Computed values

## PtNi2Ga (I-4m2)
r2SCAN meta-GGA results
magnetic moment: 0.2 μB/atom

## tantalum titanium nitride Ta₂Ti₃N₅ (P6̄m2, No. 187)
GGA-PBEsol results
magnetic moment: 0.1 μB/atom

## Mn-Co-Tl compound Mn₂Co₃Tl (Cmmm, No. 65)
HSE06 hybrid DFT results
remark: doubtful: it relaxed to a cell whose proportions differ from the given one's by over 8%
magnetic moment: 2.3 μB/atom

## Pb₂Mn₂S₃Te (Pm, No. 6)
GGA-PBEsol results
magnetic moment: 0.0 μB/atom

## V-Ni compound VNi₂ (Cmcm, No. 63)
LDA (VWN) results
magnetic moment: 0.0 μB/atom

## Pt-Ni-Li-Au compound Pt₄Ni₆LiAu (I4/mmm, No. 139)
GGA-PBEsol results
magnetic moment: 0.4 μB/atom

## nickel gold silicide Ni₂AuSi (P4/mmm, No. 123), lattice parameters set to Ni₂AuGa values
HISS results
remark: doubtful
magnetic moment: 0.0 μB/atom

## manganese chromium telluride MnCr₂Te₄ (P1̄, No. 2)
GGA-PBEsol results
magnetic moment: 0.0 μB/atom

## Mn3CoNi2 (P4/mmm)
optB86b-vdW results
magnetic moment: 2.2 μB/atom

## manganese gallium carbide Mn₂GaC (P6₃/mmc, No. 194), lattice parameters set to Mo₂GaC values
GGA-PBEsol results
magnetic moment: 1.1 μB/atom

## Ca2FeAgO6 (R-3), on the lattice of Sr2FeAgO6
HSE06 hybrid DFT results
magnetic moment: 0.5 μB/atom

## double perovskite La₂FeCoO₆ (R3̄, No. 148)
HSE06 hybrid DFT results
magnetic moment: 0.5 μB/atom

## Ni-Zn-Cu compound NiZn₄Cu₂ (I4/mmm, No. 139), lattice parameters set to NiAu₄Cu₂ values
r2SCAN meta-GGA results
magnetic moment: 0.0 μB/atom

## VMoF6 (R-3)
PBEsol+SOC results
magnetic moment: 0.6 μB/atom

## Fe3Al (Fm-3m)
r²SCAN+SOC results
magnetic moment: 1.9 μB/atom
measured: saturation moment per atom = 1.3 μB

## LaTiBN (P4/nmm, No. 129)
HSE06 hybrid DFT results
magnetic moment: 0.4 μB/atom